Simulation summary

Calculations on tetragonal AgSr5 (space group P4/mmm) ((100)-plane biaxial strain: +2%, cell clamped out of plane) with LDA yield an electronic DOS in a window of about ±0.2 eV centered on the Fermi energy of 0.761 states/eV per atom and a mean in-plane stress σ_∥ (positive = tensile) of 1.172 GPa.
Calculations on tetragonal NbSi2Zr2 (space group P4/mbm) (-3.6% strain applied along the [110] axis) with WC yield an electronic DOS in a window of about ±0.2 eV centered on the Fermi energy of 0.429 states/eV per atom.